corundum-type Ti2O3 (R-3c): calculated and measured properties

Transverse speed of sound. Measurements give 4.543 km/s (α-Al2O3 type, 296 K, Hill average of single-crystal constants, ultrasonic pulse) and 4.529 km/s (α-Al2O3 type, 300 K, Hill average of single-crystal constants, ultrasonic pulse). Calculations give 4.4 km/s with LAK, 4.41 km/s with BLYP, 4.58 km/s with r²SCAN+D3, 4.58 km/s with r²SCAN, 4.05 km/s with r²SCAN+U, 4.39 km/s with vdW-DF2, 4.38 km/s with LDA, 4.38 km/s with optB86b-vdW, 4.56 km/s with r²SCAN+rVV10, 4.58 km/s with r²SCAN+D4, 4.37 km/s with PBE, 3.284 km/s with MACE-MPA-0 (machine-learned potential), 4.36 km/s with PBEsol and 4.38 km/s with rev-vdW-DF2.